Simulation summary

We ran HISS on RhSn₂ (101) (I4/mcm, tetragonal) (10.6 Å film) (remark: doubtful: it includes the strain energy of another functional's geometry) and found that its surface energy per unit area is 0.94 J/m2.
When AgCuSn (110) (F4̄3m, cubic) (8.6 Å film) is calculated with HSE12s, the calculated band gap Eg is 0.00 eV.
When Cd4GaP7 (P1) (close pair) is calculated with HSE06, the calculated max. energy gap near EF is 0.920 eV and the calculated occupied-unoccupied gap is 0.920 eV.
We ran HSE06 on a neutral interstitial O atom (Oᵢ) in Ta₂Rh₃ (Fdd2, orthorhombic) (30-atom cell, Rh-rich) (remark: doubtful: it includes the strain energy of another functional's geometry) and found that its E_form is -1.48 eV.
When Cd₈SeSTe₆ (Pm, monoclinic) is calculated with r2SCAN, the mean atomic volume is 33.1 Å³/atom.
We ran r2SCAN on a Cr-for-Al substitution (Cr_Al) (next to 3 C) in Al₆C₃N₂ (R3̄m, rhombohedral) (1 in 18) (remark: doubtful: the moment doesn't fit the electron count, so bands are partly filled on this k-mesh) and found that its total spin magnetic moment of the cell is 2.041 μ_B and its maximum atom-resolved spin moment is 1.892 μ_B.
We ran r²SCAN+SOC on Mg₃La₃AuIn₂ (P31m, trigonal) and found that its density of states N(E) averaged over approximately EF ± 0.4 eV is 0.791 states/eV per atom.
We ran r2SCAN on a neutral P-site vacancy (V_P) (site 6 of 6) in In₃GaAl₂P₆ (Cm, monoclinic) (36-atom cell) and found that its average outward displacement of the defect's nearest neighbors is -0.243 Å and its maximum atomic displacement in the host lattice is 0.417 Å.
We ran optPBE-vdW on a Sn-for-In substitution (Sn_In) (site 1 of 5) in In₅Ga₃Te₂Se₆ (P1, triclinic) (1 in 10) (remark: doubtful: it includes the strain energy of another functional's geometry) and found that its substitutional energy is 0.99 eV.
When Pt₃Pb₇ (Im3̄m, cubic) is calculated with r2SCAN, the cell length a is 10.07 Å, the density is 13.25 g/cm^3, the nearest-neighbor distance averaged over all atoms is 2.931 Å and the average bond length from Pt to its 9 closest atoms is 3.000 Å.
We ran r²SCAN-L on A15 Cr₃Ir and found that its density of states N(E) averaged over approximately EF ± 0.4 eV is 1.418 states/eV per atom.
We ran r2SCAN on In₅Ga₂As₂Sb₅ (Cm, monoclinic) and found that its cell length a is 7.727 Å, its cell length b is 4.461 Å and its lattice constant c is 25.70 Å.